Formula  Symmetry  Theory  Shear modulus G [GPa]  Young's modulus of elasticity [GPa]  Poisson's ratio  Mass density [g cm⁻³]  K [GPa]  Universal anisotropy index (5G_V/GR + KV/KR − 6)
Hf1 Sc1 Zr6  Amm2  r²SCAN  47.5  122  0.28  6.84  91.6  0.07